Calculated properties

Hf3TiTa4Si4 in Amm2 | r2SCAN | ρ: 11.26 g cm⁻³ | ⟨d_NN⟩: 2.699 Å | lattice parameter along the a axis: 5.384 Å | b-axis lattice constant: 5.383 Å | lattice parameter c: 14.44 Å | mean interatomic distance between titanium and its 5 nearest neighbouring atoms: 2.745 Å
Mg3ZnAl in C2/m, (110) surface, 16.7 Å film | HSE06 | density of states within about 0.2 eV of the Fermi energy: 0.361 states/eV per atom
(1 0 1) SrRu2Ge2 surface in I4/mmm, 11.9-Å-thick slab | WC | density of states within about 0.2 eV of the Fermi energy: 0.581 states/eV per atom
Ce4S5O3 in P-43m | r2SCAN | V/N: 19.8 Å³/atom